According to DFT (r2SCAN), intermetallic Ta₂Li (space group P2₁/m) (pressure: 15 GPa) (remark: without LO-TO splitting) has a highest phonon wavenumber at q = 0 (without LO–TO splitting) of 521 cm-1.